First-principles data

At the B3LYP-D4/C-PCM with no outer waters level, Mg(HO₂)(H₂O)₅⁺ (aq) (octahedral, singlet, ligand bound by 1 O, protonated at O; ligand, in any protonation state: peroxide) shows a d(Mg–O_ligand) of 2.020 angstrom, a shortest Mg–O(water) distance of 2.097 angstrom and a greatest magnesium–oxygen bond length to an aqua ligand of 2.115 angstrom.